Simulation summary

With r2SCAN+rVV10, we obtain for atomic Cl adsorbed on fluorinated β-Ga2O3(010), with 2.9 terminal F and 8.7 bridging F per nm² (adsorbate surface density 0.73 × 10¹⁸ m⁻²) (remark: the surface is metastable, as it has a lower form) a shortest Cl_ads–Ga_surf bond distance of 2.40 Å.